Calculations on F1 Mo1 O5 V1 [No. 2] with r2SCAN+U yield a compression modulus of 36 GPa.
With Boltzmann transport at a constant relaxation time (r2SCAN's bands fitted to HSE06's, with spin-orbit coupling), we obtain for coloradoite (HgTe) a p-type PF_max (300 K, τ = 10 fs) of 3.8 μW/(cm K²), a best-axis power factor S²σ at optimal hole doping at room temperature for a relaxation time of 10 fs of 3.8 μW/(cm K²), a S (undoped, T = 300 K) of -61 uV/K, a hole conductivity effective mass m*c (p = 10²⁰ cm⁻³, T = 300 K) of 0.48 m0, a p-type Seebeck coefficient S (CRTA, p = 10²⁰ cm⁻³, T = 300 K) of 78 uV/K and a peak σS² along the most favourable axis relative to σS² along the least favourable axis at equal p-type doping (300 K) of 1.0.
With r2SCAN's bands fitted to HSE06's (with spin-orbit coupling), we obtain for Ge3 Se4 Sn1 [No. 160] (temperature: 900, bands: hse06, carriers: electrons, doping: 19) an input bandgap (HSE06+SOC) of 0.38 eV.
With hybrid DFT (HSE06), we obtain for SnS [P41212] a calculated band gap of 1.0 eV. As measured, SnS (phase not stated) has a band gap of 1.11 eV (single crystal, 77 K, indirect, infrared transmission).
With DFT (r2SCAN), we obtain for the (10-14) surface of Re3B [R-3c] an E_surf of 2.5 J m-2.
Calculations on Si6 Ta1 W2 [No. 21] with DFT (r2SCAN) yield a calculated band gap of 0.0 eV.
Calculations on the (11-20) face of Ga2 Ge1 La3 O27 Sr6 V6 [No. 162] with DFT (r2SCAN) yield an E_surf of 1.1 J m-2.
With DFT (r2SCAN), we obtain for the (10-10) face of Se1 Sn1 [No. 186] an E_surf of 0.1 J m-2.